Computed values

- Co1 Fe1 P1 (space group #62): PBEsol length of lattice vector a 5.597 Å, lattice parameter b 3.482 Å, c 6.446 Å, density 7.707 g cm⁻³, average nearest-neighbor distance 2.154 Å, shortest interatomic distance 2.120 Å